DFT results

compound & case & functional & remark & lower limit of the base-10 logarithm of the rate of uptake on oxidised Co relative to that on SiOCH at 150 °C & lower limit of the base-10 logarithm of the rate of uptake on oxidised Co relative to that on SiOCH at 250 °C & lower limit of the base-10 logarithm of the rate of uptake on oxidised Co relative to that on SiOCH at 350 °C & upper limit of the common logarithm of the ratio of the uptake rate on oxidized cobalt to that on SiOCH at 150 °C & upper limit of the common logarithm of the ratio of the uptake rate on oxidized cobalt to that on SiOCH at 250 °C & upper limit of the common logarithm of the ratio of the uptake rate on oxidized cobalt to that on SiOCH at 350 °C \\
\hline
wurtzite CoO(0001) with 5.7 bridging OH per nm² (a model of cobalt's native oxide) versus methylated amorphous SiO2 (a model of SiOCH), with 2.8 Si-CH3 and 1.4 OH per nm² & initial uptake of bis(ethylcyclopentadienyl)ruthenium after the inhibitor acetic acid (100 Pa; a full layer wherever it stays), precursor pressure at the surface 10 Pa & transition-state theory on HSE06-D3(BJ)//r2SCAN+rVV10 (no better than guessing on published processes) & r2SCAN+rVV10 missed its lab check on sticking probabilities; first steps on ideal surfaces, not a film's selectivity; one patch of a glass that a learned potential made; the limits are for a further step that takes 1 s or no time; the slab may have a lower form; this approach missed its lab check on selectivity; uptake on oxidised Co is rough & -15.1 & -15.7 & -15.9 & -2.9 & -3.3 & -3.4 \\